Q: What does HISS give for interstitial H near the interface of non-crystalline SiO2 on β-Ga2O3(010) (site in a-SiO2 at 0.6 Å from interface no. 2, bound to 1 O in the +1 state and to 1 Ga in the -1 state) (remark: one site in one model; one charge is only metastable; the same calculation in HSE06 missed its lab check)?
A: The ε(+1/0) − E_VBM(β-Ga2O3) is 7.18 eV.

Task: estimate the HISS result for a V_O–H complex near the a-Al2O3/β-Ga2O3(-201) interface (6.0 Å from interface 1 on the β-Ga2O3 side) (remark: one site in one model; a metastable level in HSE06; the passivant doesn't stay bonded at the defect; its depth differs with its charge; the same calculation in HSE06 missed its lab check).
Answer: ε(+3/+2) − E_VBM(β-Ga2O3) 4.33 eV